DFT results

## amorphous SiO2 with a surface concentration of 1.4 free –OH sites/nm², etch step (*O)3Si(OH) + H2O(g) + H2O(g) → (*O)2Si(OH)2 + *OH + H2O(g) (H2O breaking the Si-O back bond, with a second H2O as the proton's relay), at the Si atom initially coordinated to four O atoms at 1.62, 1.64, 1.64 and 1.66 Å, breaking the 1.66 Å bond, 1.45 nm² supercell
r2SCAN+rVV10 results
remark: one patch of a glass that a learned potential made; one site of one small amorphous model; the surface is metastable, as it has a lower form; charges from the smooth valence density
atoms-in-molecules charge on the reacting silicon atom in the transition structure: 3.21 e